Calculated properties

According to HSE06 on r2SCAN geometries, an O atom (bonded to 1 In and 2 Ga; 2.80 Å from the defect) at an O vacancy holding one H (charge +1; as H on metal; the missing O was bonded to 1 In and 2 Ga; nearest metals Ga at 1.7 Å, In at 2.2 Å, Ga at 2.8 Å, Ga at 3.0 Å and Ga at 3.3 Å) in amorphous InGaO_x (In/Ga = 1/5) (remark: such values missed their lab check; a learned potential made the glass; includes a lasting rearrangement of the glass) has an oxygen-17 quadrupolar coupling C_Q of 2.69 MHz. According to LAK on r2SCAN geometries, an O atom (bonded to 3 In and 1 Ga; 3.06 Å from the defect) at interstitial H (charge +1; as a hydroxyl; nearest metals Ga at 2.4 Å, Zn at 2.6 Å, Zn at 2.7 Å, In at 2.7 Å and Ga at 3.0 Å) in amorphous In-Ga-Zn-O (In:Ga:Zn = 2:1:3) (remark: such values missed their lab check; a learned potential made the glass) has an oxygen-17 quadrupolar coupling C_Q of 3.28 MHz.